First-principles data

| crystal | symmetry | system | theory | remark | result |
|---|---|---|---|---|---|
| wz-Al₀.₇₅Sc₀.₂₅N with a cation-site Y concentration of 8.33% | - | film orientation (0001), biaxial strain 0%, one Al₃₂Sc₁₂Y₄N₄₈ SQS, switching path: uniform, via layered hexagonal | r2SCAN meta-GGA | - | P_s along c (ΔP/2) 109.3 μC/cm2 |
| clean W(110) | - | reaction HfCp(NMe2)3 → C11H22HfN3* + H* (by C-H scission; HfCp(NMe2)3 = (cyclopentadienyl)tris(dimethylamido)hafnium) at a full inhibitor layer of hexanethiol (bound by HexSH → C6H13S* + ½ H2; 6.1 per nm²), at a gas pressure of 10 Pa, in a 1.48 nm² simulation cell | transition-state theory on r2SCAN+rVV10 | not checked against measurements; from a constrained structure, not a true saddle; other bonds change too; the inhibitors move aside, over an unknown barrier; with estimated vibrations | lg(A/s⁻¹) for the forward reaction of the adsorbed reactant, T = 250 °C 8.2; log10 of the first-order rate constant for reaction of the adsorbed species, in s⁻¹, at 250 °C -99.3 |
| freestanding (011)-oriented ZrO₂ thin film 8 cation layers thick, cut from the ferroelectric orthorhombic Pca2_1 phase | - | polar axis c, with 1 × (O²⁻ added on the positive face and O²⁻ taken off on the negative face) per 38 Å² cell | r2SCAN+rVV10 | not checked against measurements; it may have no barrier to the lower form; only metastable; the k-mesh can miss a band edge | IE (positive polar face) 6.94 eV; ionization energy of the negative polar surface 5.51 eV; P+ surface electron affinity 3.29 eV; electron affinity E_vac − E_C on the side with negative bound polarization charge 1.85 eV; calculated electronic band gap (counting any surface states) 3.65 eV |
| CH₃C(CH₂)CH₃ transfer from adsorbed Ru(CH₃C(CH₂)CH₃)Cl₃ to the Al-terminated RuAl(100) surface to leave adsorbed RuCl₃ | - | - | harmonic transition-state theory on rev-vdW-DF2 | this method missed its lab check on barriers; only an estimate, as no saddle converged | log10 of the forward rate coefficient in s⁻¹ at 200 °C 2.5; log10 of the forward rate coefficient in s⁻¹ at 300 °C 4.8; log10 of the forward rate coefficient in s⁻¹ at 400 °C 6.4 |
| P-doped silica glass (PSG, atomic P/Si = 1/8, Si₃₂P₄O₇₄ supercell) | - | one Ar atom, at the minimum-energy site of one simulation cell, centre 3.02 Å from the closest atom of the guest-free glass, closest contact Ar···O = 3.16 Å | rev-vdW-DF2 on r2SCAN+rVV10 geometries | not checked against measurements; the glass is a bond-switching model | incorporation energy relative to the isolated gas species (negative if bound) -0.21 eV |
| reaction CuI* + BH2* → Cu* + BH2I* on Cu(111) | - | - | harmonic transition-state theory on RPBE//rev-vdW-DF2 | no saddle was found on the path; a reactant or product has no intact minimum | log10 of the forward rate constant in s⁻¹ at 200 °C, per site at unit coverages 9.5; log10 of the forward rate constant in s⁻¹ at 300 °C, per site at unit coverages 10.2; log10 of the forward rate constant in s⁻¹ at 400 °C, per site at unit coverages 10.7 |
| tetragonal PbTiO₃ | P4mm, no. 99 | Cr(Pb) | HSE06 hybrid DFT | less sure for a partly filled d or f shell; the host's gap is unsure; this method missed its lab check | (+/3+) defect level above the top of the valence band 0.76 eV; (+/3+) defect level below the bottom of the conduction band 2.39 eV; (0/+) defect level above the top of the valence band 1.23 eV; (0/+) defect level below the bottom of the conduction band 1.92 eV |
| a-TiO₂ (4.1 OH/nm²) | - | reaction O-H* + Ru(EtCp)2 → O-Ru(EtCp)* + EtCpH (Ru(EtCp)2 = bis(ethylcyclopentadienyl)ruthenium) at a full inhibitor layer of acetylacetone (enol) (bound by Hacac + OH* → C5H7O2* + H2O; 2.0 per nm²), less one molecule per cell,, supercell area of 1.46 nm² | r2SCAN+rVV10 | one patch of a glass that a learned potential made | H–C distance of the forming or breaking bond in the activated complex 1.36 Å; Ru–O distance of the forming or breaking bond in the activated complex 2.14 Å; smallest of 3 reacting O–H interatomic distances at the saddle point 0.99 Å; longest of the 3 reacting O–H distances at the transition state 1.60 Å; smallest of 5 reacting Ru–C interatomic distances at the saddle point 2.31 Å; longest of the 5 reacting Ru–C distances at the transition state 3.43 Å |
| the reaction SiFI* → SiF* + I* on PtSi(011) | - | - | non-spin-polarized r2SCAN+rVV10//rev-vdW-DF2 in VASP | the same calculation in rev-vdW-DF2 missed its lab check; these minima needn't be the lowest | forward barrier height from the neighbouring reactant-side minimum to the transition state 0.070 eV; transition-state energy relative to the local minimum just after it on the reaction path 0.666 eV |
| a-InGaZnO₄ (6.9 OH/nm²) | - | O atom (in CO; bonded to C, and to Zn of the surface) of reacted CO (turned into CHO2 (with OH from the slab, on In and Zn)), adsorbed at a surface density of 0.86 × 10¹⁴ per cm² | PBEsol ΔSCF on r2SCAN+rVV10 geometries | its lab check passed, but had no case like this; one small patch, and a learned potential made the glass; the surface is metastable, as it has a lower form; other products may be lower | BE(O 1s) relative to E_vac of the surface prior to adsorption (single-line experimental calibration) 537.25 eV; O 1s relative binding energy (substrate line set to zero) 2.60 eV |
| gaseous ZrCp | - | name: (cyclopentadienyl)zirconium | binary-encounter-Bethe (BEB) theory on Hartree-Fock orbitals with an ωB97M-V threshold | not checked against measurements; Hartree-Fock's electronic state may differ from DFT's; a ground state's spin is unsure | total electron impact ionisation cross-section at 50 eV 17.4 Å²; total electron impact ionisation cross-section at 70 eV 17.5 Å²; total electron impact ionisation cross-section at 100 eV 16.5 Å²; total electron impact ionisation cross-section at 200 eV 12.6 Å²; total electron impact ionisation cross-section at 500 eV 7.26 Å²; total electron impact ionisation cross-section at 1000 eV 4.37 Å² |
| amorphous Si₂N₂O substrate exposing 1.7 NH₂, 3.4 OH and 3.4 NH sites per square nanometer | - | reaction N-H* + Si3H8 → N-SiH2(SiH3)* + SiH4, at a gas pressure of 10 Pa, in a 1.18 nm² simulation cell | transition-state theory on optB88-vdW//r2SCAN+rVV10 | r2SCAN+rVV10 missed its lab check on sticking probabilities; its edge-sharing tetrahedra may be unusually reactive; one patch of a glass that a learned potential made; the slab has a lower form; with estimated vibrations | log10 of the site-normalized net reaction rate in s⁻¹ at 150 °C, with competing channels neglected -13.2; log10 of the site-normalized net reaction rate in s⁻¹ at 250 °C, with competing channels neglected -10.9; log10 of the site-normalized net reaction rate in s⁻¹ at 350 °C, with competing channels neglected -9.3; log10 of the site-normalized net reaction rate in s⁻¹ at 450 °C, with competing channels neglected -8.2 |
| BN | F4̄3m, no. 216 | C(N)–Be(B), defect charge 0, point group C3v | RPBE at r2SCAN's lattice | - | average C–B bond length over 3 bonds to the defect C 1.547 Å; average Be–N bond length over 3 bonds to the defect Be 1.591 Å |
| thermal ALD of Ru on Ru(0001) from Ru(acac)2(CO)2, then CH3CH2I, then H2 | - | doses: 10 Pa for 2 s then 100 Pa for 10 s then 100 Pa for 10 s, with 5 s purges, acac: acetylacetonate | a mean-field microkinetic model on r2SCAN+rVV10//rev-vdW-DF2 (worse than guessing on published processes) | this model missed its lab check; the model has no sink for the precursor's carbon, so any that stays limits growth; no growth of Ru, with solid C favoured; that may be false, as this functional puts deposition too far uphill; not yet steady | net Ru gain per ALD cycle at a substrate temperature of 100 °C 0.012 atoms/nm² |
| unsupported w-GaN(101̄0) film (P6_3mc, 6 cation layers) | - | in-plane lattice: relaxed, reference area: as cut, surfaces: bare | PBEsol on r2SCAN+rVV10 geometries | not checked against measurements | surface energy σ (mean of both faces) 1.77 J m-2; ΔE vs. bulk WZ (P63mc) 303.7 meV per cation; magnitude of the vacuum potential step across the slab 0.00 eV |
| CH₃CH(CH₃)NC(CH₃)NC(CH₂)CH₃/CoSi(100) with mixed Co/Si termination | - | - | rev-vdW-DF2 | - | total net Bader charge summed over the adsorbate atoms -0.87 e; Δφ on adsorption at 1.56 nm² per adsorbate -0.79 eV; harmonic ν_max of the adsorbate 3101 cm-1 |
| otherwise H-saturated Si(110) surface | - | band of the Ge-Si stretch of SiH3 bonded to Ge (mixed with the motion of the slab's own bonds; one mode per cell) at the reacting site after the step SiH4(g) → SiH3* + H* (at two bonded surface atoms (bare Ge and bare Ge)), simulation cell of 1.3 nm² | DFT (PBEsol) | the product may have lower forms | average length of the bonds undergoing the stretching vibration 2.386 Å |
| H₂O on clean AlN(101̄0) | - | coverage 1.08 per nm², reacted: split into OH (on Al) and H (on N), 1 O-H bond opened | r2SCAN+rVV10 | - | Σq_Bader over the original adsorbate atoms -0.50 e; vacuum energy level shift on adsorption 0.30 eV |
| elementary step cyclo[CH(SiCl₂)CHCHCHCH]_ads → Cp_ads + SiCl₂_ads at the silicon-terminated NbSi₂(101̄2) surface | - | - | harmonic transition-state theory on rev-vdW-DF2 | this method missed its lab check on barriers | log10 of the forward rate coefficient in s⁻¹ at 200 °C 6.7; log10 of the forward rate coefficient in s⁻¹ at 300 °C 8.0; log10 of the forward rate coefficient in s⁻¹ at 400 °C 9.0; log10(k_rev/s⁻¹) at 300 °C, per site at unit coverages 8.6 |
| the gas-phase reaction TaI4 → TaI3 + I | - | - | CCSD(T)//PBE0-D3(BJ) | not checked against measurements | heat of reaction, ΔH, at 298 K 302.4 kJ/mol |
| alpha-BeO | - | Hᵢ–Hᵢ, charge-state-specific ground-state geometry | HSE06 hybrid DFT | the pair may not be bound; not checked against measurements | relaxation volume of the defect with charge +2, electron chemical potential at the VBM 8.9 Å^3; defect relaxation volume in charge state +2 at E_F = E_CBM 24.9 Å^3; dΔE_f/dε for (001) in-plane biaxial strain (positive in tension), q = +2, ε_F = 0 at the VBM -56 meV/%; strain derivative of the defect formation energy for uniaxial stress along [100] (tensile strain positive), charge state +2, E_F at the VBM, minimum over defect orientations -33 meV/%; formation energy change per unit tensile strain under [100] uniaxial stress, highest value over orientations, q = +2, E_F at the valence band maximum -15 meV/% |
| sublimation 1/2 Ga2(mmp)2(Me)4(s) → GaC7H17O2(g) | - | molecular crystal, sp. gr. P21/c, Z(primitive) = 2, assumed isotypic with the In analogue | rev-vdW-DF2 | this method missed its lab check on differences between like compounds | Δ_subE_ZPE -5.1 kJ/mol |
| the aqueous conversion of [MoO2(H2PO4)2(H2O)2] (distorted octahedral, singlet, ligand bound by 2 phosphoryl O, protonated at phosphoryl O ×4) to [MoO2(H2PO4)2(H2O)] (octahedral, singlet, ligand bound by 3 phosphoryl O, protonated at phosphoryl O ×4) | - | balanced by liquid water; ligand, in any protonation state: phosphate | ωB97M-V/SMD//B3LYP-D4 with no outer waters | not checked against measurements | ΔG°(25 °C) 5.7 kJ/mol |
| α-quartz SiO₂ | P3₂21, no. 154 | Auᵢ, charge 0, spin 1/2, about C1 symmetry, nucleus: O with 2 Si at 1.62 to 1.70 Å, 2.58 Å from the atom with the most spin | HSE06 hybrid DFT | this charge is never the stable one | ¹⁷O HFC principal value A_ii (lowest in magnitude) -46.1 MHz; oxygen-17 hyperfine interaction tensor eigenvalue with the middle absolute value -46.5 MHz; largest-magnitude principal value of the ¹⁷O hyperfine tensor -120 MHz; core-polarization contribution to the ¹⁷O isotropic hyperfine coupling constant 20.1 MHz |